1. CdZn2Se3 (space group P63mc, no. 186), fixed CdZn2S3 cell: PBE0@PBE calculated band gap 2.99 eV
2. YInN2 (space group R-3m, no. 166): RPBE hole effective mass (harmonic mean over directions) 0.634 mₑ